{"compound": "Cu2CdPbS4", "space_group": "#121", "method": "r2SCAN", "D_calc [g cm⁻³]": 5.408, "nearest-neighbor distance averaged over all atoms [Å]": 2.371, "cell parameter a [Å]": 5.637, "unit cell dimension c [Å]": 11.11, "mean bond length between the Pb site and its 4 nearest neighbours [Å]": 2.593}
{"compound": "RaBe2AsP", "space_group": "#63", "method": "HSE06", "D_calc [g cm⁻³]": 5.942, "nearest-neighbor distance averaged over all atoms [Å]": 2.489, "cell parameter a [Å]": 5.437, "length of lattice vector b [Å]": 13.24, "unit cell dimension c [Å]": 5.433, "average distance from P to its 4 nearest neighbors [Å]": 2.240}
{"compound": "Cu4Si2S4TeSe", "space_group": "Cm", "method": "HSE06", "D_calc [g cm⁻³]": 4.518, "nearest-neighbor distance averaged over all atoms [Å]": 2.233, "cell parameter a [Å]": 6.726, "length of lattice vector b [Å]": 11.21, "unit cell dimension c [Å]": 6.724, "conventional unit-cell parameter β [°]": 110.7}
{"compound": "MoRh", "space_group": "#123", "method": "r2SCAN", "D_calc [g cm⁻³]": 11.36, "nearest-neighbor distance averaged over all atoms [Å]": 2.731, "cell parameter a [Å]": 2.731, "unit cell dimension c [Å]": 3.897, "minimum distance from Rh to any other atom [Å]": 2.731}
{"compound": "LiBiS2", "space_group": "#166", "method": "r2SCAN", "D_calc [g cm⁻³]": 4.154, "nearest-neighbor distance averaged over all atoms [Å]": 2.402, "cell parameter a [Å]": 4.138, "unit cell dimension c [Å]": 22.65, "mean bond length between the Li site and its 2 nearest neighbours [Å]": 2.259}
{"compound": "CaAlGa3O7", "space_group": "#1", "method": "r2SCAN", "D_calc [g cm⁻³]": 4.057, "nearest-neighbor distance averaged over all atoms [Å]": 1.834, "cell parameter a [Å]": 5.575, "length of lattice vector b [Å]": 7.931, "unit cell dimension c [Å]": 7.947, "average distance from Ga to its 4 nearest neighbors [Å]": 1.845}
{"compound": "KRbLi2S2", "space_group": "#99", "method": "r2SCAN", "D_calc [g cm⁻³]": 2.482, "nearest-neighbor distance averaged over all atoms [Å]": 2.769, "cell parameter a [Å]": 4.357, "unit cell dimension c [Å]": 7.141, "mean bond length between the Rb site and its 14 nearest neighbours [Å]": 3.498}
{"compound": "LiScSTe", "space_group": "P3m1", "method": "HSE06", "D_calc [g cm⁻³]": 3.690, "nearest-neighbor distance averaged over all atoms [Å]": 2.521, "cell parameter a [Å]": 3.992, "unit cell dimension c [Å]": 6.898, "mean bond length between the Sc site and its 3 nearest neighbours [Å]": 2.586}
{"compound": "Ru3ZnGa2", "space_group": "#123", "method": "r2SCAN", "D_calc [g cm⁻³]": 10.44, "nearest-neighbor distance averaged over all atoms [Å]": 2.581, "cell parameter a [Å]": 2.996, "unit cell dimension c [Å]": 9.000, "mean bond length between the Ru site and its 8 nearest neighbours [Å]": 2.596}
{"compound": "Nb4Se3S5", "space_group": "Cm", "method": "r2SCAN+D3(BJ)", "D_calc [g cm⁻³]": 5.223, "nearest-neighbor distance averaged over all atoms [Å]": 2.502, "cell parameter a [Å]": 11.81, "length of lattice vector b [Å]": 6.824, "unit cell dimension c [Å]": 6.064, "conventional unit-cell parameter β [°]": 90.70}
{"compound": "La3NOSe2", "space_group": "C2/m", "method": "r2SCAN", "D_calc [g cm⁻³]": 5.912, "nearest-neighbor distance averaged over all atoms [Å]": 2.528, "cell parameter a [Å]": 16.21, "length of lattice vector b [Å]": 4.165, "unit cell dimension c [Å]": 10.09, "conventional unit-cell parameter β [°]": 94.43}
{"compound": "LaSnP2", "space_group": "P4/mmm", "method": "r2SCAN", "D_calc [g cm⁻³]": 5.202, "nearest-neighbor distance averaged over all atoms [Å]": 2.934, "average distance from Sn to its 6 nearest neighbors [Å]": 2.944, "average distance from La to its 6 nearest neighbors [Å]": 2.944}
{"compound": "Zr4AsP3Te2Se2", "space_group": "#1", "method": "r2SCAN", "D_calc [g cm⁻³]": 6.264, "nearest-neighbor distance averaged over all atoms [Å]": 2.670, "cell parameter a [Å]": 6.345, "length of lattice vector b [Å]": 6.346, "unit cell dimension c [Å]": 7.349, "average distance from As to its 6 nearest neighbors [Å]": 2.764}
{"compound": "Ag2ZnSiS2Te2", "space_group": "#42", "method": "r2SCAN", "D_calc [g cm⁻³]": 5.178, "nearest-neighbor distance averaged over all atoms [Å]": 2.385, "cell parameter a [Å]": 7.855, "length of lattice vector b [Å]": 8.346, "unit cell dimension c [Å]": 12.30, "mean bond length between the Si site and its 4 nearest neighbours [Å]": 2.341}
{"compound": "Ta4CuAu2", "space_group": "#65", "method": "r2SCAN", "D_calc [g cm⁻³]": 16.69, "nearest-neighbor distance averaged over all atoms [Å]": 2.616, "cell parameter a [Å]": 5.167, "length of lattice vector b [Å]": 8.886, "unit cell dimension c [Å]": 5.120, "mean bond length between the Au site and its 12 nearest neighbours [Å]": 2.816}
{"compound": "Cs2CdZnP2", "space_group": "#187", "method": "HSE06", "D_calc [g cm⁻³]": 4.499, "nearest-neighbor distance averaged over all atoms [Å]": 2.925, "cell parameter a [Å]": 4.305, "unit cell dimension c [Å]": 11.62, "mean bond length between the Cs site and its 12 nearest neighbours [Å]": 3.824}
{"compound": "Sc3TaO", "space_group": "#221", "method": "r2SCAN", "D_calc [g cm⁻³]": 6.383, "nearest-neighbor distance averaged over all atoms [Å]": 2.393, "cell parameter a [Å]": 4.420, "mean bond length between the Ta site and its 12 nearest neighbours [Å]": 3.125}
{"compound": "Sc2CuAgSe4", "space_group": "#8", "method": "HSE06", "D_calc [g cm⁻³]": 5.305, "nearest-neighbor distance averaged over all atoms [Å]": 2.568, "cell parameter a [Å]": 15.05, "length of lattice vector b [Å]": 3.947, "unit cell dimension c [Å]": 6.799, "conventional unit-cell parameter β [°]": 116.5}
{"compound": "In4AuSb5", "space_group": "#82", "method": "r2SCAN", "D_calc [g cm⁻³]": 6.201, "nearest-neighbor distance averaged over all atoms [Å]": 2.756, "mean bond length between the Au site and its 4 nearest neighbours [Å]": 2.672}
{"compound": "Pt4Au", "space_group": "#87", "method": "r2SCAN", "D_calc [g cm⁻³]": 20.67, "nearest-neighbor distance averaged over all atoms [Å]": 2.785, "cell parameter a [Å]": 6.344, "unit cell dimension c [Å]": 3.902, "mean bond length between the Au site and its 12 nearest neighbours [Å]": 2.816}
{"compound": "SnCd3STe3", "space_group": "#6", "method": "PBEsol", "D_calc [g cm⁻³]": 6.853, "nearest-neighbor distance averaged over all atoms [Å]": 2.801, "cell parameter a [Å]": 4.236, "length of lattice vector b [Å]": 8.424, "unit cell dimension c [Å]": 5.912, "conventional unit-cell parameter β [°]": 90.32}
{"compound": "In4B2N4AsP", "space_group": "Cm", "method": "r2SCAN", "D_calc [g cm⁻³]": 6.111, "nearest-neighbor distance averaged over all atoms [Å]": 1.857, "cell parameter a [Å]": 6.242, "length of lattice vector b [Å]": 9.711, "unit cell dimension c [Å]": 6.240, "conventional unit-cell parameter β [°]": 112.5}
{"compound": "Ti2ZrS4Se2", "space_group": "#156", "method": "r2SCAN+D3(BJ)", "D_calc [g cm⁻³]": 4.117, "nearest-neighbor distance averaged over all atoms [Å]": 2.497, "cell parameter a [Å]": 3.544, "unit cell dimension c [Å]": 17.55, "mean bond length between the Ti site and its 6 nearest neighbours [Å]": 2.474}
{"compound": "AuPAs", "space_group": "#156", "method": "r2SCAN", "D_calc [g cm⁻³]": 9.370, "nearest-neighbor distance averaged over all atoms [Å]": 2.557, "cell parameter a [Å]": 3.598, "unit cell dimension c [Å]": 4.787, "mean bond length between the P site and its 6 nearest neighbours [Å]": 2.569}
{"compound": "Sn2TaSe4Te2", "space_group": "C2/m", "method": "rVV10", "D_calc [g cm⁻³]": 6.443, "nearest-neighbor distance averaged over all atoms [Å]": 2.727, "cell parameter a [Å]": 14.04, "length of lattice vector b [Å]": 3.820, "unit cell dimension c [Å]": 9.634, "conventional unit-cell parameter β [°]": 99.29}
{"compound": "IrRu3", "space_group": "#44", "method": "r2SCAN", "D_calc [g cm⁻³]": 15.06, "nearest-neighbor distance averaged over all atoms [Å]": 2.652, "cell parameter a [Å]": 2.710, "length of lattice vector b [Å]": 8.578, "unit cell dimension c [Å]": 4.700, "average distance from Ru to its 12 nearest neighbors [Å]": 2.683}
{"compound": "BaPO3", "space_group": "#12", "method": "r2SCAN", "D_calc [g cm⁻³]": 5.263, "nearest-neighbor distance averaged over all atoms [Å]": 1.881, "cell parameter a [Å]": 9.687, "length of lattice vector b [Å]": 5.987, "unit cell dimension c [Å]": 5.987, "conventional unit-cell parameter β [°]": 128.2}
{"compound": "Ti3Sb", "space_group": "Cmcm", "method": "r2SCAN", "D_calc [g cm⁻³]": 6.272, "nearest-neighbor distance averaged over all atoms [Å]": 2.762, "cell parameter a [Å]": 5.640, "length of lattice vector b [Å]": 10.51, "unit cell dimension c [Å]": 4.743, "mean bond length between the Sb site and its 12 nearest neighbours [Å]": 2.931}
{"compound": "Ba2MgCrO6", "space_group": "#225", "method": "PBEsol", "D_calc [g cm⁻³]": 6.061, "nearest-neighbor distance averaged over all atoms [Å]": 2.057, "cell parameter a [Å]": 7.883, "mean bond length between the Ba site and its 12 nearest neighbours [Å]": 2.790}
{"compound": "TaNiSb", "space_group": "#194", "method": "r2SCAN", "D_calc [g cm⁻³]": 12.38, "nearest-neighbor distance averaged over all atoms [Å]": 2.654, "cell parameter a [Å]": 4.467, "unit cell dimension c [Å]": 5.609, "mean bond length between the Ta site and its 14 nearest neighbours [Å]": 2.917}
{"compound": "MgAgCu2", "space_group": "#123", "method": "r2SCAN", "D_calc [g cm⁻³]": 7.440, "nearest-neighbor distance averaged over all atoms [Å]": 2.729, "cell parameter a [Å]": 3.885, "unit cell dimension c [Å]": 3.833, "mean bond length between the Ag site and its 12 nearest neighbours [Å]": 2.735}
{"compound": "BaPt4Cd", "space_group": "#216", "system": "+1% biaxial strain in the (001) plane", "method": "r2SCAN", "D_calc [g cm⁻³]": 14.44, "nearest-neighbor distance averaged over all atoms [Å]": 2.881, "shortest Ba nearest-neighbour distance [Å]": 3.211, "longest center-to-vertex distance in the Ba coordination polyhedron [Å]": 3.376, "perpendicular strain ε_⊥ along the (001) normal [%]": -1.145}